Computed values

In4GeS4 (Pa-3, #205) was studied in r²SCAN, where its calculated density equals 4.71 g cm⁻³, its energy relative to competing phases equals -16 meV per atom and its atomisation energy per atom equals 3.45 eV per atom.